| compound | space group | system | theory | remark | result |
|---|---|---|---|---|---|
| Ba3O6Y2 | No. 139 | interstitial hydrogen, under the most favorable growth conditions for the defect | r2SCAN with HSE06 band edges | - | formation energy (charge +1, Fermi level at VBM) -1.61 eV; formation energy (charge -1, Fermi level at VBM) 3.12 eV |
| NiPt2O6 | P-31m | (0001) surface, ending in half a plane of Ni over 3 O | r²SCAN | - | half the trace of the surface stress tensor (tensile positive) -1.2 N/m |
| (001)-oriented ordered Mg0.25Cd0.5Zn0.25Se surface | No. 82 | terminated by Mg (out of MgCd), with 2 Se beneath, from the bulk band edges | HSE | - | electron affinity 5.35 eV |
| BrMgSbSr | No. 166 | - | HSE | - | calculated energy band gap of an isolated layer 2.13 eV |
| (110)-oriented C2CoNd surface | No. 9 | terminated by a half-occupied layer of Nd, with Co beneath and, on the other side, terminated by a half-occupied layer of Nd, with Nd and C beneath | r²SCAN | - | mean specific surface energy 1.81 J m⁻²; average tensile surface stress (τ11 + τ22)/2 0.8 N/m |
| La2O3 | P-3m1 | Zr migration by the interstitial mechanism, hexagonal, charge +4 | r²SCAN | - | barrier to migration along the (0 0 1) plane 1.30 eV; activation barrier for 3D migration (upper bound) 2.55 eV |
| (10-10)-oriented Co3W surface | No. 187 | terminated by 2 Co, with WCo beneath and, on the other side, WCo-terminated, with 2 Co beneath | r²SCAN | - | mean specific surface energy 2.03 J m⁻²; average tensile surface stress (τ11 + τ22)/2 1.3 N/m |
| (101)-oriented CaGeLi2O4 surface | No. 121 | terminated by a half-occupied layer of Ca, with O beneath, from the bulk band edges | r²SCAN | - | electron affinity 0.09 eV |
| N2OSi2 | No. 36 | boron-aluminum pair (B_Si–Al_Si) | r²SCAN | - | charge-state transition level (0/1-) referenced to the VBM 0.47 eV; charge-state transition level (1-/2-) referenced to the VBM 1.54 eV |
| Al4O8Ti | No. 12 | - | r2SCAN with HSE06 band edges | only lower bounds | p-type doping limit above the VBM 2.03 eV; n-type Fermi-level limit below the conduction band edge 0.05 eV |
| (110)-oriented BeS2Zn surface | No. 33 | BeS-terminated, with BeS beneath, from the bulk band edges | r²SCAN | - | electron affinity 2.55 eV |
| sulvanite Cu3VS4 | P-43m | Cl on S's site | r2SCAN with HSE06 band edges | - | charge-state transition level (1+/0) referenced to the VBM 0.88 eV; charge-state transition level (1+/0) under the CBM 1.15 eV; charge-state transition level (0/1-) referenced to the VBM 1.75 eV; charge-state transition level (0/1-) under the CBM 0.29 eV |
| perovskite GaO3Y | No. 62 | gallium-site chromium, under the most favorable growth conditions for the defect | r2SCAN with HSE06 band edges | Its formation energy is below zero at every Fermi level, so either the crystal takes up this defect in bulk, or a competing phase that would limit it isn't listed | formation energy (charge +3, Fermi level at VBM) -4.50 eV; formation energy (charge +2, Fermi level at VBM) -3.60 eV; formation energy (charge +1, Fermi level at VBM) -2.24 eV; formation energy (charge 0, Fermi level at VBM) -0.18 eV; formation energy (charge -1, Fermi level at VBM) 5.46 eV |
| S5SeSr6 | No. 12 | strontium vacancy, 8j position, fractional coordinates 0.25, 0.33, 0.75, at the defect's most favourable allowed chemical potentials | r2SCAN+rVV10 with HSE06 band edges | - | formation energy with the Fermi level at midgap 1.44 eV |
| Cd2OSe | No. 122 | cadmium-site cerium | r2SCAN with HSE06 band edges | further charges may be stable | zero-phonon transition energy for hole capture by the q = +1 defect 0.42 eV; Franck–Condon shift for hole capture at charge +1 0.26 eV; average vibrational quantum for hole capture by a center of charge +1 43 meV; lower bound to the Huang-Rhys S factor for hole capture at a centre in charge state +1 5.9; crossing-point barrier for nonradiative multiphonon hole capture by the center in charge state +1 0.03 eV |
| Fe0.75Cr0.25 | No. 229 | randomly substituted solid solution | r²SCAN | One of its two starts of the spins gave no result, and may have been far lower, so its energies are only upper limits | mean atomic volume 11.9 Å3/atom |